Q: What does r2SCAN+rVV10 give for rhombohedral protactinium tantalum chloride PaTa6Cl18 in R-3, No. 148?
A: The single-crystal elastic constant C11 is 38.3 GPa, the single-crystal elastic constant C12 is 5.2 GPa, the single-crystal elastic constant C13 is 12.4 GPa, the single-crystal elastic constant C33 is 46.3 GPa, the single-crystal elastic constant C44 is 18.1 GPa and the single-crystal elastic constant C14 is -6.1 GPa.